Simulation summary

According to MACE-MPA-0 (machine-learned potential), Cu₂AlGaS₄ in I4̄ (remark: doubtful: the result may have an error that comes from the set-up or the analysis) has an excess enthalpy over a mechanical mixture of I4̄2d CuGaS₂ and I4̄2d CuAlS₂ of -1.187 meV per atom.